Simulation summary

DFT (r2SCAN) predicts that a neutral vacant nickel site in Ni2Zr3S6 (#146) has a change of the net moment by a vacancy of 0.00 μB.